First-principles data

Crystal, Case, Functional, Remark, Shift of the electron barrier (positive if the effective work function rises) [eV]
C_O in an amorphous HfO2/amorphous SiO2 stack between TiN(001) electrodes with 1.7 excess O per nm², "in the electrode's outer plane at interface 2 (with the amorphous SiO2), at a site bonded to 1 Si + 1 Ti, 8.6×10¹³ per cm²", LAK, one site in one model; the defect moves or rebonds away from this site; includes a wider rearrangement of the stack; only its sign was checked against measurements, 0.05